DFT results

At the r2SCAN+rVV10 level, the reaction H* + H* → H2(g) (recombinative desorption) at two neighbouring top atoms (C-H and C-H) on H-covered diamond(111) (in-plane supercell area of 0.88 nm²) (remark: its k-points omit Γ, so the gap may be too wide) shows a highest occupied orbital energy E_HOMO of the unreacted slab (vacuum level at zero) of -3.99 eV, a vacuum-referenced LUMO level of the slab prior to the reaction of -0.60 eV and a highest occupied level of the slab relative to the vacuum level after the reaction and removal of any gaseous product of -4.00 eV.
According to rev-vdW-DF2, the reaction TiCpCl3* → Ti(cyclo[CCHCHCHCH])Cl3* + H* on Al-terminated γ-TiAl(110) (remark: this method missed its lab check) has an Ea from the adsorbed reactant of 1.04 eV and a TS energy vs. gas-phase reactant of 0.12 eV.
At the HSE06 hybrid DFT level, Pca2₁ ZrO2 with In on 12.5% and Nb on 12.5% of the cation sites (zero external stress, random alloy modelled by one Zr24In4Nb4O64 SQS) (remark: not checked against measurements) shows a B_VRH of 152 GPa and a shear modulus (Voigt–Reuss–Hill average) of 92 GPa.
According to LAK on r2SCAN geometries, an O atom (bonded to 3 In; 3.00 Å from the defect) at an O vacancy holding one H (charge -1; as H on metal; the missing O was bonded to 2 In and 1 Ga; nearest metals In at 2.0 Å, In at 2.0 Å, In at 3.4 Å, In at 3.4 Å and In at 3.5 Å) in amorphous InGaO_x (In/Ga = 3/1) (remark: such values missed their lab check; a learned potential made the glass; metals trap two of the electrons, and in HSE06 such forms are almost never as stable as charge +1) has a NQCC C_Q for ¹⁷O of 3.69 MHz.
At the r2SCAN-D4//ωB97X-D3(BJ) level, the gas-phase reaction of CuCl with SiCl3 to give atomic copper and SiCl4 (remark: the same calculation in ωB97M-V missed its lab check on activation energies; the saddle lies below the separated products) shows an activation enthalpy at 298 K relative to the separated reactants on the doublet surface of -81.8 kJ mol⁻¹.
At the r2SCAN on r2SCAN+rVV10 geometries level, an O atom (bonded to C, and to Al of the surface) of intact adsorbed acetic acid on bare Al(111) (coverage 0.91 per nm²) shows an O Bader charge (ground state) of -1.38 e, a final-state Bader charge of O, including the core-hole charge of -0.83 e and a number of electrons gained by the adsorbate on core-hole formation from Bader analysis, which overestimates the charge transfer of 0.41.
At the harmonic transition-state theory on RPBE//rev-vdW-DF2 level, the reaction HCl* + O* → OH* + Cl* on Ni/Si-terminated NiSi(111) precovered with 10.4 O per nm² (in-plane cell area 1.16 nm²) (remark: the surface itself rearranges; the layer rearranges into a lower form than its reference; an adsorbed state may be short-lived; the layer has a lower arrangement that the search missed; the layer rearranges into a higher form than its reference, and a lower one may exist; the search may have missed a lower arrangement of the layer; may include a further rebuilding of the surface) shows a log10 kb (s⁻¹ per site, unit coverages) at 300 °C of 3.9.
According to ωB97M-V/SMD//B3LYP-D4, the third transition state in the aqueous cleavage of the Si-N bond of Si(NH2)3-NHCH3 (a cluster model of SiCN) by F⁻ (3 further explicit waters, etchant at 1 mol/L, associative path; at this point: Si-N breaks) has a Wiberg bond order between the central Si and the leaving N of 0.06, a partial charge on the central Si from IAO population analysis of 1.84 e and an intrinsic atomic orbital (IAO) charge of the departing nitrogen of -0.69 e.
According to r2SCAN meta-GGA, an O atom (bonded to 1 In and 2 Zn; 3.60 Å from the defect) at interstitial H (charge +1; as a hydroxyl; nearest metals Zn at 2.5 Å, In at 2.6 Å, Zn at 2.6 Å, Zn at 2.6 Å and Zn at 2.6 Å) in amorphous In-Zn oxide (In:Zn = 1:3) (remark: such values missed their lab check; a learned potential made the glass) has a NQCC C_Q for ¹⁷O of 4.79 MHz and an EFG tensor asymmetry of 0.44.
According to HSE06-D3(BJ)//r2SCAN+rVV10 with a ωB97M-V cluster correction, the etch step (*O)SiF3 + CH2F2(g) → *OCH2F + SiF4(g) (CH2F2 breaking the last Si-O back bond; once the site has reacted with 2 HF) on a-SiO2 with 4.1 surface OH sites per nm² (surface Si with pre-reaction bonds to F of 1.56, 1.57 and 1.57 Å and to O of 1.60 Å, of which the 1.60 Å one breaks, lateral cell area 1.45 nm²) (remark: not checked against measurements; one patch of a glass that a learned potential made; one site of one small amorphous model; the surface is metastable, as it has a lower form) has a ΔE_ads prior to reaction (< 0 when bound) of -0.30 eV, a ΔE (separated reactants → separated products) of 0.14 eV and a ΔE_rxn from isolated reactants to adsorbed products (before desorption) of -0.21 eV.
According to ωB97M-V//ωB97X-D3(BJ), the gas-phase dissociative ionization e⁻ + AlMe2(iBu) → AlMe2 + iBu⁺ (rearranged) + 2 e⁻ (remark: not checked against measurements) has a minimum energy thermochemically required for the reaction at 0 K of 9.81 eV.
At the LAK on r2SCAN geometries level, Ta-doped SnO2 (P42/mnm, 3.12% of Sn sites substituted, 8.6×10²⁰ cm⁻³) (periodic dopants in the neutral charge state, lattice vectors of the r2SCAN-relaxed undoped host, spin-orbit effects omitted) (remark: not checked against measurements) shows a mean energy of the second-lowest Ta d level in the conduction band (above the valence band edge) of 4.59 eV, a bottom of the second-lowest Ta d level in the conduction band (above the valence band edge) of 4.42 eV, a top of the second-lowest Ta d level in the conduction band (above the valence band edge) of 4.71 eV, a filling of the second-lowest Ta d level in the conduction band of 0.0 % and a share on Ta of the second-lowest Ta d level in the conduction band of 70 %.